compound, case, functional, remark, result
"wet-etch step in which H3PO4 cleaves the Si-O bond of Si(CH2NH2)(OH)2-OSiH3, a cluster representing a low-κ film or a silane monolayer, in aqueous solution", "3 further explicit waters, etchant at 1 mol/L, associative path", ωB97M-V/C-PCM//B3LYP-D4, this method missed its lab check, largest free energy barrier at 25 °C measured from the reactants or any preceding minimum 51.6 kJ/mol; log10 of the Eyring rate constant per bond (s⁻¹) at 25 °C and 1 M etchant 3.8
Ge–O scission in Ge(OH)3-OH(aq) by HF + H3O⁺, "3 further explicit waters, etchant at 1 mol/L, its parts already together, an alternative to the lowest path found, associative path", PBE0-D3(BJ)/SMD//B3LYP-D4, this method missed its lab check, largest free energy barrier at 25 °C measured from the reactants or any preceding minimum 37.6 kJ/mol
Si-C bond cleavage of the SiF3-C2H5 cluster by the HF2⁻ anion in aqueous solution (pristine or plasma-exposed low-k film model), "3 further explicit waters, etchant at 1 mol/L, an alternative to the lowest path found, associative path", r²SCAN-D4/SMD//B3LYP-D4, this method missed its lab check, largest free energy barrier at 25 °C measured from the reactants or any preceding minimum 105.5 kJ/mol
aqueous oxidation of the Si-P bond of SiH2(OH)-PH2 (a cluster model of phosphorus-doped silicon) by H2SO5, "3 further explicit waters, etchant at 1 mol/L, its parts already together, an alternative to the lowest path found, multistep oxidation", PBE0-D3(BJ)/SMD//B3LYP-D4, this method missed its lab check, largest free energy barrier at 25 °C measured from the reactants or any preceding minimum 67.8 kJ/mol
Ge-N bond breaking by aqueous HCl etchant on surface-oxidized Ge nitride (surface cluster model GeF3-NHGe(OH)3), "3 further explicit waters, etchant at 1 mol/L, its parts already together, associative path", LC-ωPBE-D3(BJ)/SMD//B3LYP-D4, "this method missed its lab check; rough, as its top isn't a saddle", largest free energy barrier at 25 °C measured from the reactants or any preceding minimum 51.5 kJ/mol; log10 of the reaction rate per bond in 1/s from the Eyring equation at 25 °C with the preassociated etchant complex at 1 M 3.8
Hf–O bond cleavage in Hf(OH)F2-OHf(OH)3 (a cluster model of HfO2) by HF in aqueous solution, "3 further explicit waters, etchant at 1 mol/L, a path on which the metal first binds the new group", r²SCAN-D4/SMD//B3LYP-D4, "this method missed its lab check; the metal has fewer neighbors than in many solids, so may react far more easily than its film; the metal may hold too few waters; ωB97M-V's barriers on metals are below measured ones; forms with a further bridge, which can be much lower, were left out", largest free energy barrier at 25 °C measured from the reactants or any preceding minimum 58.7 kJ/mol; log10 of the Eyring rate constant per bond (s⁻¹) at 25 °C and 1 M etchant 2.5
"aqueous oxidation of the Si-H bond of SiH-H on an edge of a ten-atom cage cut from silicon and capped with H, as on a (100) face (a cluster model of silicon) by ClO⁻", "3 further explicit waters, etchant at 1 mol/L, multistep oxidation", ωB97M-V/SMD//B3LYP-D4, "this method missed its lab check; only the oxidant's O transfer was searched, and its Cl transfer may be much faster", largest free energy barrier at 25 °C measured from the reactants or any preceding minimum 94.5 kJ/mol; log10 of the Eyring rate constant per bond (s⁻¹) at 25 °C and 1 M etchant -3.8; log10 of the dilute-limit bimolecular TST rate constant per bond in M⁻¹ s⁻¹ at 25 °C -3.8
Al–N bond cleavage in AlCl2(H2O)-NHAl(OH)2(H2O) (a cluster model of AlN) by H3PO4 in aqueous solution, "3 further explicit waters, etchant at 1 mol/L, a path on which the metal first binds the new group", r²SCAN-D4/SMD//B3LYP-D4, "this method missed its lab check; the metal has fewer neighbors than in many solids, so may react far more easily than its film; the metal may hold too few waters; ωB97M-V's barriers on metals are below measured ones; forms with a further bridge, which can be much lower, were left out", largest free energy barrier at 25 °C measured from the reactants or any preceding minimum 52.2 kJ/mol; log10 of the Eyring rate constant per bond (s⁻¹) at 25 °C and 1 M etchant 3.7
breaking of the Si-N bond by HF2⁻(aq) in SiN_x modeled as the cluster SiF3-N(SiH3)2, "no further explicit waters, etchant at 1 mol/L, associative path", ωB97M-V/SMD//B3LYP-D4, this method missed its lab check; with so few waters the barrier may be far off; ωB97M-V's Si-N barriers are far below those from measured etch rates, largest free energy barrier at 25 °C measured from the reactants or any preceding minimum 52.3 kJ/mol; log10 of the Eyring rate constant per bond (s⁻¹) at 25 °C and 1 M etchant 3.6
Si–Ge bond cleavage in SiF3-Ge(SiH3)3 (a cluster model of SiGe) by OH⁻ in aqueous solution, "3 further explicit waters, etchant at 1 mol/L, an alternative to the lowest path found, associative path", r²SCAN-D4/SMD//B3LYP-D4, "this method missed its lab check; rough, as a constrained structure stands in for a saddle; ωB97M-V's barriers for Ge and SiGe are far above those from measured etch rates", largest free energy barrier at 25 °C measured from the reactants or any preceding minimum 37.8 kJ/mol
silicon nitride wet-etch step in which H2O cleaves the Si-N bond of the model cluster Si(NH2)2(OH)-NHSiH3 in aqueous solution, "no further explicit waters, etchant at 1 mol/L, associative path", r²SCAN-D4/SMD//B3LYP-D4, "this method missed its lab check; probably overstates the barrier, as another protonated group would leave first; ωB97M-V's Si-N barriers are far below those from measured etch rates", largest free energy barrier at 25 °C measured from the reactants or any preceding minimum 87.9 kJ/mol; decadic logarithm of the Eyring–Polanyi rate per bond in s⁻¹ at 25 °C in neat water -2.6
"aqueous oxidation of the Si-H bond of SiH-H on an edge of a ten-atom cage cut from silicon and capped with H, as on a (100) face (a cluster model of silicon) by H2SO5", "3 further explicit waters, etchant at 1 mol/L, its parts already together, one-step oxidation", PBE0-D3(BJ)/SMD//B3LYP-D4, "this method missed its lab check; B3LYP-D4 and ωB97M-V disagree, so the saddle may be misplaced", largest free energy barrier at 25 °C measured from the reactants or any preceding minimum 105.9 kJ/mol; log10 of the reaction rate per bond in 1/s from the Eyring equation at 25 °C with the preassociated etchant complex at 1 M -5.8
"oxalic acid cleavage of the Al-N bond in Al(OH)2(H2O)-NHAl(OH)2(H2O), a cluster model of AlN, in aqueous solution", "3 further explicit waters, etchant at 1 mol/L, a path on which the metal first binds the new group", LC-ωPBE-D3(BJ)/SMD//B3LYP-D4, "this method missed its lab check; the metal has fewer neighbors than in many solids, so may react far more easily than its film; the metal may hold too few waters; ωB97M-V's barriers on metals are below measured ones; forms with a further bridge, which can be much lower, were left out", largest free energy barrier at 25 °C measured from the reactants or any preceding minimum 76.9 kJ/mol; log10 of the Eyring rate constant per bond (s⁻¹) at 25 °C and 1 M etchant -0.7
the aqueous cleavage of the Ge-O bond of Ge(GeH3)3-OGeH3 (a cluster model of germanium's native oxide) by HF with H3O⁺, "3 further explicit waters, etchant at 1 mol/L, its parts already together, associative path", ωB97M-V/C-PCM//B3LYP-D4, this method missed its lab check, largest free energy barrier at 25 °C measured from the reactants or any preceding minimum 27.5 kJ/mol; log10 of the reaction rate per bond in 1/s from the Eyring equation at 25 °C with the preassociated etchant complex at 1 M 8.0
aqueous reaction in which F⁻ breaks the Ge-Ge bond of the Ge model cluster GeH2(GeH3)-GeH3, "6 further explicit waters, etchant at 1 mol/L, direct path with no adduct", ωB97M-V/C-PCM//B3LYP-D4, this method missed its lab check; ωB97M-V's barriers for Ge and SiGe are far above those from measured etch rates, largest free energy barrier at 25 °C measured from the reactants or any preceding minimum 143.7 kJ/mol; log10 of the Eyring rate constant per bond (s⁻¹) at 25 °C and 1 M etchant -12.4
the aqueous cleavage of the Si-O bond of SiF3-OSiH3 (a cluster model of SiO2) by F⁻, "4 further explicit waters, etchant at 1 mol/L, an alternative to the lowest path found, associative path", ωB97M-V/C-PCM//B3LYP-D4, "this method missed its lab check; rough, as a constrained structure stands in for a saddle", largest free energy barrier at 25 °C measured from the reactants or any preceding minimum 35.2 kJ/mol